{"compound": "clean Co(0001)", "system": "surface Co atom (bonded to 9 Co, and to N of the adsorbate; 0.4 Å above the adsorbate-free surface's top heavy atom) beside intact adsorbed SiMe3(NMe2), adsorbed at a surface density of 1.19 × 10¹⁴ per cm²", "method": "r2SCAN+rVV10", "d_min(Co–Co) [Å]": 2.49, "Co-Co bond length (max) [Å]": 2.64, "bond length between surface Co and adsorbate N [Å]": 2.24}